Calculations on the (001) surface of CaCo2SiO6 in C2/m (no spin) with r2SCAN+rVV10 yield an E$_{surf}$ of 1.50 J/m^2.